When diffusion of interstitial In in tungsten monocarbide [P-6m2] is calculated with PBEsol on r2SCAN geometries (remark: not checked against measurements), the migration barrier (within the (001) plane) is 1.71 eV, the solution energy at the highest saddle (against bulk In) is 15.85 eV, the energy of the true interstitial above the lowest form, where it takes a host atom's site is 1.58 eV and the migration barrier as a true interstitial, never resting on a host atom's site is 3.25 eV. We ran RPBE on r2SCAN geometries on diffusion of interstitial Rh in tantalum mononitride [P-62m] (remark: not checked against measurements) and found that its migration barrier (along [001]) is 2.57 eV, its upper bound on the migration barrier (in all three dimensions) is 3.10 eV, its energy of the true interstitial above the lowest form, where it takes a host atom's site is 0.79 eV and its migration barrier as a true interstitial, never resting on a host atom's site is 1.77 eV. When vacancy-mediated Ag diffusion in Ru2Al3 [I4/mmm] (on Al's site, paired with a vacancy of Al) is calculated with RPBE on r2SCAN geometries (remark: not checked against measurements; an upper bound; activation energies built on it missed their lab check), the migration barrier (within the (001) plane) is 1.00 eV, the upper bound on the migration barrier (in all three dimensions) is 2.42 eV and the top of the highest hop in which the guest moves (above the lowest guest-vacancy pair) is 0.11 eV. We ran GGA-PBEsol on diffusion of the pair of substitutional As and a vacancy on Si sites along the (211) twin boundary in C11b WSi2 (remark: not checked against measurements) and found that its migration barrier (along [1-20]) is 1.71 eV, its migration barrier (along [21-5]) is 1.71 eV and its migration barrier in the easiest direction minus the bulk's is 0.71 eV. We ran RPBE on r2SCAN geometries on vacancy-mediated Rh diffusion in hafnium mononitride [Fm-3m] (on N's site, paired with a vacancy of N) (remark: not checked against measurements; activation energies built on it missed their lab check) and found that its migration barrier (in all three dimensions) is 2.98 eV and its top of the highest hop in which the guest moves (above the lowest guest-vacancy pair) is 2.38 eV. When vacancy-mediated Cd diffusion in hafnium monocarbide [Fm-3m] (on Hf's site, paired with a vacancy of Hf) is calculated with r²SCAN (remark: not checked against measurements; a lower resting form isn't counted; a lower path may be missing; activation energies built on it missed their lab check), the migration barrier (in all three dimensions) is 4.40 eV and the top of the highest hop in which the guest moves (above the lowest guest-vacancy pair) is 3.52 eV. We ran optB86b-vdW on r2SCAN geometries on vacancy-mediated Y diffusion in wolfram [Im-3m] (on W's site, paired with a vacancy of W) (remark: not checked against measurements) and found that its migration barrier (in all three dimensions) is 1.93 eV, its top of the highest hop in which the guest moves (above the lowest guest-vacancy pair) is 0.47 eV and its solute-vacancy binding energy (positive if they attract) is 0.51 eV. When Sc migration by the vacancy mechanism in zinc-blende GaP [F-43m] (path: the lowest for long-range travel, on Ga's site, paired with a vacancy of Ga, charge -3) is calculated with HSE (remark: not checked against measurements), the migration barrier is 2.15 eV. We ran optB86b-vdW on r2SCAN geometries on diffusion of interstitial Zn in rhodium monosilicide [Pnma] (axes b < a < c) (remark: not checked against measurements) and found that its migration barrier (along [010]) is 0.31 eV, its migration barrier (within the (100) plane) is 0.65 eV, its migration barrier (in all three dimensions) is 1.47 eV and its solution energy at the highest saddle (against bulk Zn) is 2.79 eV. We ran r²SCAN on vacancy-mediated Au diffusion in niobium disilicide [P6222] (on Nb's site, paired with a vacancy of Nb) (remark: not checked against measurements; an upper bound; activation energies built on it missed their lab check) and found that its migration barrier (along [001]) is 5.12 eV, its upper bound on the migration barrier (in all three dimensions) is 5.53 eV and its top of the highest hop in which the guest moves (above the lowest guest-vacancy pair) is 1.14 eV. We ran GGA-PBEsol on diffusion of the Al self-interstitial along the (112)[1-10] symmetric tilt grain boundary in θ-CuAl2 (remark: not checked against measurements; the defect's lowest form includes an antisite, and might come apart) and found that its migration barrier (along [1-10]) is 1.12 eV. When vacancy-mediated Ga diffusion in niobium(IV) carbide [Fm-3m] (on C's site, paired with a vacancy of C) is calculated with PBEsol on r2SCAN geometries (remark: not checked against measurements; the ideal crystal is unstable in this method; activation energies built on it missed their lab check), the migration barrier (in all three dimensions) is 2.82 eV and the top of the highest hop in which the guest moves (above the lowest guest-vacancy pair) is 2.82 eV. We ran RPBE on r2SCAN geometries on vacancy-mediated La diffusion in dinickel silicide [Pnma] (on Ni's site, paired with a vacancy of Ni, axes b < a < c) (remark: not checked against measurements; the whole cell distorts, so it may depend on the cell's size; activation energies built on it missed their lab check) and found that its migration barrier (along [010]) is 1.94 eV, its upper bound on the migration barrier (in all three dimensions) is 2.11 eV and its top of the highest hop in which the guest moves (above the lowest guest-vacancy pair) is 1.90 eV. When diffusion of interstitial In in cubic scandium(III) oxide (path: the lowest for long-range travel, charge +3) is calculated with HSE (remark: not checked against measurements), the migration barrier is 1.39 eV. When Os migration by the interstitial mechanism in ZrB2 [P6/mmm] is calculated with r²SCAN (remark: not checked against measurements), the migration barrier (within the (001) plane) is 3.30 eV, the upper bound on the migration barrier (in all three dimensions) is 3.80 eV, the energy of the true interstitial above the lowest form, where it takes a host atom's site is 2.69 eV and the migration barrier as a true interstitial, never resting on a host atom's site is 0.79 eV. When vacancy-mediated Ca diffusion in Mo3Al [Pm-3n] (on Mo's site, paired with a vacancy of Mo) is calculated with optB86b-vdW on r2SCAN geometries (remark: not checked against measurements; an upper bound; activation energies built on it missed their lab check), the migration barrier (along [010]) is 4.28 eV, the upper bound on the migration barrier (in all three dimensions) is 4.59 eV and the top of the highest hop in which the guest moves (above the lowest guest-vacancy pair) is 2.47 eV.